Relaxed structures from a DFT study of Al on Zr's site in HfZrO4 (Pc); polar orthorhombic phase, Hf and Zr in alternate (001) planes

They can include metastable forms, forms that only their symmetry keeps from distorting, and reference structures, such as a clean host or a free molecule. Many lattices were held, and may come from another functional. Learned potentials proposed many of the starting structures, and made any amorphous part.

A supercell with the defect (1 Al, 16 Hf, 64 O and 15 Zr atoms, charge -1), relaxed in r2SCAN:
96
Lattice="10.5309 0 -0.0159 -0.0154 5.0511 10.1562 5.2654 -10.1022 -0.008" pbc="T T T"
Hf 10.719 -8.966 0.031
Hf 5.472 -8.916 0.002
Hf 8.079 -6.196 -0.01
Hf 13.334 -6.228 -0.02
Hf 10.716 -3.868 -0.013
Hf 5.452 -3.809 0.062
Hf 2.884 -1.177 0.067
O 6.893 0.008 1.11
O 11.967 -5.224 1.246
O 9.327 -4.852 1.247
O 6.697 -5.168 1.276
O 4.071 -4.857 1.275
O 1.516 -0.147 1.282
O 4.235 0.044 1.345
O 9.439 0.166 1.263
O 5.983 -7.909 1.807
O 11.222 -7.891 1.801
O 8.589 -7.238 1.768
O 13.859 -7.225 1.78
O 11.235 -2.874 1.796
O 8.603 -2.151 1.8
O 5.923 -2.713 1.861
O 3.357 -2.172 1.886
Zr 5.103 -6.244 2.54
Zr 10.359 -6.222 2.515
Zr 13.021 -3.867 2.531
Zr 10.398 -1.187 2.539
Zr 7.738 1.167 2.522
Zr 7.685 -3.783 2.554
Zr 2.528 1.177 2.569
Al 4.924 -1.306 2.707
O 6.373 -0.283 3.665
O 11.734 -5.264 3.805
O 6.455 -5.243 3.827
O 3.826 -4.892 3.829
O 9.093 -4.864 3.805
O 1.207 -0.189 3.837
O 3.83 0.112 3.819
O 9.095 0.172 3.811
O 9.764 -7.285 4.319
O 15.046 -7.269 4.342
O 4.522 -2.218 4.335
O 9.779 -2.205 4.342
O 7.157 -7.917 4.362
O 7.169 -2.898 4.414
O 12.412 -2.874 4.355
O 7.149 2.135 4.375
Hf 8.035 -1.179 5.042
Hf 5.41 1.101 4.995
Hf 13.311 -6.257 5.064
Hf 8.053 -6.222 5.063
Hf 5.404 -3.879 5.085
Hf 10.679 -3.892 5.053
Hf 2.786 -1.196 5.091
Hf 10.687 1.159 5.079
O 6.675 -5.245 6.346
O 11.932 -5.247 6.308
O 9.305 -4.869 6.337
O 14.564 -4.881 6.322
O 6.656 -0.201 6.29
O 11.94 -0.189 6.338
O 4.041 0.185 6.339
O 9.294 0.179 6.328
O 5.922 -2.895 6.907
O 11.192 -2.885 6.851
O 3.313 -2.177 6.887
O 8.557 -2.164 6.877
O 0.667 2.164 6.903
O 5.93 2.156 6.855
O 3.294 2.887 6.881
O 8.567 2.883 6.893
Zr 10.363 -6.254 7.59
Zr 15.639 -6.224 7.61
Zr 7.728 -3.869 7.624
Zr 12.971 -3.874 7.601
Zr 5.091 -1.176 7.632
Zr 10.35 -1.198 7.622
Zr 2.469 1.189 7.633
Zr 7.702 1.182 7.595
O 11.729 -5.244 8.843
O 6.485 -5.233 8.908
O 9.107 -4.847 8.93
O 14.378 -4.843 8.879
O 6.463 -0.158 8.898
O 11.729 -0.165 8.882
O 3.833 0.184 8.905
O 9.098 0.202 8.879
O 7.165 -2.827 9.421
O 12.408 -2.819 9.368
O 4.534 -2.187 9.449
O 9.793 -2.182 9.439
O 7.17 2.206 9.437
O 4.533 2.847 9.402
O 9.826 2.868 9.425
O 1.929 2.2 9.477
Hf 8.083 3.893 10.141

A supercell with the defect (1 Al, 16 Hf, 64 O and 15 Zr atoms, charge -1), relaxed in HSE06:
96
Lattice="10.5309 0 -0.0159 -0.0154 5.0511 10.1562 5.2654 -10.1022 -0.008" pbc="T T T"
Hf 10.72 -8.965 0.038
Hf 5.473 -8.911 0.014
Hf 8.081 -6.202 0
Hf 13.333 -6.236 -0.011
Hf 10.717 -3.863 -0.003
Hf 8.103 -1.164 -0.006
Hf 5.458 -3.803 0.077
Hf 2.887 -1.184 0.079
O 6.915 0.028 1.102
O 6.715 -5.155 1.282
O 11.983 -5.212 1.252
O 4.086 -4.87 1.28
O 9.347 -4.871 1.251
O 1.535 -0.132 1.286
O 4.252 0.028 1.347
O 9.457 0.148 1.268
O 5.991 -7.891 1.797
O 11.233 -7.875 1.786
O 8.602 -7.256 1.758
O 13.871 -7.242 1.77
O 11.247 -2.858 1.785
O 8.613 -2.17 1.789
O 5.936 -2.709 1.851
O 3.365 -2.193 1.869
Zr 10.358 -6.228 2.526
Zr 13.017 -3.867 2.541
Zr 7.731 1.17 2.532
Zr 5.098 -6.245 2.552
Zr 7.687 -3.783 2.569
Zr 10.394 -1.193 2.552
Zr 2.519 1.185 2.583
Al 4.926 -1.311 2.702
O 6.357 -0.263 3.664
O 6.438 -5.227 3.83
O 11.717 -5.25 3.807
O 3.809 -4.904 3.831
O 9.078 -4.876 3.809
O 1.188 -0.174 3.84
O 3.808 0.117 3.83
O 9.076 0.159 3.813
O 7.144 -7.9 4.348
O 9.755 -7.292 4.306
O 15.035 -7.279 4.328
O 12.402 -2.86 4.337
O 4.513 -2.224 4.321
O 9.77 -2.218 4.328
O 7.161 -2.885 4.401
O 7.135 2.15 4.358
Hf 5.407 1.105 5.003
Hf 13.308 -6.261 5.074
Hf 8.051 -6.225 5.075
Hf 5.403 -3.867 5.095
Hf 10.679 -3.887 5.064
Hf 2.785 -1.197 5.1
Hf 8.037 -1.185 5.058
Hf 10.685 1.167 5.091
O 11.945 -5.233 6.312
O 9.317 -4.88 6.344
O 14.577 -4.89 6.328
O 6.67 -0.186 6.295
O 11.954 -0.174 6.344
O 4.054 0.172 6.347
O 9.308 0.168 6.336
O 6.687 -5.231 6.353
O 11.205 -2.868 6.839
O 5.942 2.172 6.845
O 5.936 -2.877 6.895
O 3.325 -2.194 6.871
O 8.571 -2.18 6.866
O 0.678 2.182 6.891
O 3.305 2.872 6.871
O 8.578 2.867 6.879
Zr 10.36 -6.259 7.598
Zr 15.637 -6.222 7.618
Zr 7.724 -3.867 7.636
Zr 12.97 -3.872 7.609
Zr 5.086 -1.177 7.642
Zr 10.348 -1.201 7.632
Zr 2.465 1.193 7.645
Zr 7.7 1.186 7.605
O 11.713 -5.231 8.84
O 6.465 -5.215 8.907
O 9.092 -4.861 8.934
O 14.362 -4.858 8.879
O 11.711 -0.153 8.884
O 6.446 -0.145 8.9
O 3.811 0.164 8.903
O 9.081 0.188 8.881
O 7.157 -2.816 9.408
O 12.401 -2.808 9.351
O 4.525 -2.2 9.434
O 9.784 -2.194 9.423
O 7.164 2.217 9.424
O 4.526 2.833 9.391
O 9.82 2.856 9.409
O 1.922 2.211 9.462

A supercell with the defect (1 Al, 16 Hf, 64 O and 15 Zr atoms, charge -1), relaxed in PBEsol:
96
Lattice="10.5309 0 -0.0159 -0.0154 5.0511 10.1562 5.2654 -10.1022 -0.008" pbc="T T T"
Hf 10.718 -8.965 0.03
Hf 5.47 -8.917 0
Hf 8.081 -6.198 -0.01
Hf 10.716 -3.869 -0.014
Hf 5.451 -3.813 0.058
Hf 2.88 -1.177 0.061
O 6.883 0 1.123
O 6.695 -5.173 1.281
O 11.965 -5.225 1.253
O 4.069 -4.861 1.28
O 9.325 -4.853 1.255
O 1.506 -0.152 1.287
O 4.22 0.051 1.347
O 9.43 0.169 1.27
O 5.985 -7.909 1.805
O 11.227 -7.889 1.799
O 8.594 -7.242 1.768
O 13.863 -7.228 1.778
O 11.237 -2.873 1.795
O 8.607 -2.154 1.798
O 5.93 -2.726 1.857
O 3.358 -2.18 1.875
Zr 5.102 -6.242 2.537
Zr 10.359 -6.222 2.516
Zr 13.017 -3.87 2.529
Zr 7.685 -3.789 2.55
Zr 10.394 -1.187 2.537
Zr 7.74 1.169 2.521
Zr 2.521 1.175 2.564
Al 4.928 -1.305 2.702
O 6.381 -0.278 3.676
O 11.735 -5.264 3.809
O 6.457 -5.245 3.83
O 3.827 -4.89 3.831
O 9.094 -4.863 3.809
O 1.207 -0.191 3.84
O 3.829 0.122 3.826
O 9.097 0.175 3.813
O 9.769 -7.277 4.318
O 15.049 -7.264 4.337
O 12.413 -2.876 4.35
O 4.521 -2.216 4.338
O 9.78 -2.201 4.338
O 7.16 -7.92 4.356
O 7.169 -2.898 4.404
O 7.152 2.134 4.371
Hf 8.035 -1.177 5.04
Hf 5.412 1.105 4.999
Hf 13.314 -6.256 5.064
Hf 8.056 -6.223 5.062
Hf 5.407 -3.88 5.083
Hf 10.68 -3.891 5.052
Hf 2.786 -1.195 5.091
Hf 10.689 1.161 5.077
O 11.932 -5.245 6.316
O 9.305 -4.868 6.343
O 14.564 -4.88 6.33
O 6.656 -0.2 6.301
O 11.939 -0.187 6.345
O 4.041 0.185 6.347
O 9.293 0.18 6.335
O 6.676 -5.244 6.353
O 11.196 -2.88 6.85
O 5.928 -2.893 6.905
O 3.315 -2.178 6.889
O 8.561 -2.167 6.873
O 0.672 2.168 6.899
O 5.934 2.161 6.853
O 3.299 2.884 6.881
O 8.572 2.88 6.891
Zr 10.362 -6.25 7.59
Zr 15.636 -6.223 7.608
Zr 7.725 -3.87 7.622
Zr 12.967 -3.874 7.6
Zr 5.09 -1.176 7.629
Zr 10.346 -1.195 7.619
Zr 2.466 1.188 7.631
Zr 7.699 1.182 7.596
O 11.729 -5.243 8.848
O 6.484 -5.234 8.91
O 9.106 -4.847 8.929
O 14.376 -4.843 8.882
O 6.462 -0.16 8.901
O 11.729 -0.169 8.884
O 3.833 0.186 8.907
O 9.098 0.202 8.882
O 7.166 -2.833 9.418
O 12.41 -2.826 9.368
O 4.535 -2.185 9.444
O 9.794 -2.18 9.433
O 7.171 2.202 9.43
O 4.534 2.852 9.4
O 9.827 2.871 9.422
O 1.928 2.195 9.47
Hf 13.32 -1.177 10.134
Hf 8.082 3.894 10.14

A supercell with the defect (1 Al, 16 Hf, 64 O and 15 Zr atoms, charge -1), relaxed in RPBE:
96
Lattice="10.5309 0 -0.0159 -0.0154 5.0511 10.1562 5.2654 -10.1022 -0.008" pbc="T T T"
Hf 10.716 -8.966 0.02
Hf 5.448 -3.816 0.047
Hf 2.88 -1.175 0.052
O 6.844 -0.039 1.134
O 11.95 -5.238 1.244
O 9.306 -4.835 1.246
O 6.677 -5.188 1.272
O 4.054 -4.847 1.271
O 1.484 -0.17 1.277
O 4.195 0.075 1.34
O 9.405 0.185 1.258
O 5.972 -7.929 1.826
O 11.213 -7.904 1.819
O 8.578 -7.225 1.791
O 13.847 -7.216 1.8
O 11.225 -2.887 1.818
O 8.595 -2.14 1.821
O 5.92 -2.727 1.872
O 3.354 -2.16 1.9
Zr 5.101 -6.245 2.526
Zr 10.358 -6.215 2.504
Zr 13.019 -3.868 2.519
Zr 7.679 -3.791 2.539
Zr 10.392 -1.18 2.524
Zr 2.527 1.164 2.547
Zr 7.732 1.157 2.505
Al 4.94 -1.3 2.704
O 6.394 -0.299 3.667
O 6.47 -5.261 3.815
O 11.749 -5.279 3.795
O 3.841 -4.877 3.819
O 9.106 -4.848 3.794
O 1.224 -0.207 3.826
O 3.85 0.126 3.808
O 9.111 0.191 3.798
O 9.792 -7.257 4.338
O 15.071 -7.245 4.359
O 7.189 -2.918 4.424
O 12.436 -2.897 4.373
O 4.542 -2.199 4.355
O 9.801 -2.179 4.36
O 7.174 2.111 4.388
O 1.919 2.159 4.383
Hf 10.68 -3.892 5.042
Hf 8.033 -1.174 5.027
Hf 5.414 1.106 4.992
Hf 13.313 -6.256 5.052
Hf 8.056 -6.222 5.051
Hf 5.407 -3.886 5.074
Hf 2.789 -1.193 5.081
Hf 10.692 1.157 5.066
O 6.66 -5.259 6.342
O 11.918 -5.259 6.306
O 9.29 -4.855 6.332
O 14.548 -4.867 6.321
O 6.642 -0.215 6.292
O 11.924 -0.203 6.335
O 4.026 0.2 6.337
O 9.279 0.193 6.322
O 5.911 -2.908 6.927
O 11.182 -2.898 6.873
O 3.301 -2.161 6.911
O 8.546 -2.152 6.895
O 5.922 2.146 6.873
O 11.188 2.152 6.906
O 3.284 2.898 6.9
O 8.558 2.895 6.914
Zr 10.359 -6.248 7.578
Zr 15.635 -6.222 7.601
Zr 7.724 -3.873 7.611
Zr 12.97 -3.878 7.589
Zr 5.089 -1.172 7.62
Zr 10.346 -1.193 7.607
Zr 2.465 1.185 7.622
Zr 7.702 1.178 7.584
O 11.743 -5.261 8.838
O 6.5 -5.253 8.9
O 9.119 -4.833 8.914
O 14.389 -4.829 8.871
O 6.476 -0.177 8.889
O 11.743 -0.185 8.873
O 3.85 0.203 8.898
O 9.113 0.217 8.87
O 7.185 -2.854 9.439
O 12.429 -2.848 9.39
O 4.551 2.87 9.412
O 9.843 2.89 9.444
O 4.553 -2.165 9.465
O 9.811 -2.161 9.453
O 1.946 2.176 9.492
O 7.189 2.18 9.451
Hf 5.454 -3.87 10.147
Hf 13.319 -1.176 10.128
Hf 8.064 -1.145 10.138
Hf 10.7 1.18 10.134
Hf 8.074 3.895 10.133
